compound	system	theory	remark	result
parallel bilayer of CdI2-type ZnCl2 sliding from AbC AbC to AbC BcA stacking	sites lettered from the bottom, anions in capitals	rev-vdW-DF2	not checked against measurements	lattice constant set equal to that of the freestanding monolayer 3.549 angstrom; maximum lateral shear stress between the layers, starting from AbC AbC stacking 218 MPa
monolayer In₂O₃ in the α-In₂Se₃ structure	relaxed from a polar start, fourfold metal below and sixfold above	DFT-PBEsol	not checked against measurements; another form is lower than the polar one	in-plane lattice parameter a 3.379 angstrom; vertical distance between the topmost and bottommost atoms 4.85 angstrom; height of the central anion above the average metal height 0.343 angstrom; P_2D (out of plane, positive upward) -19.74 pC/m; electrostatic potential step ΔV (upper minus lower vacuum) -2.229 V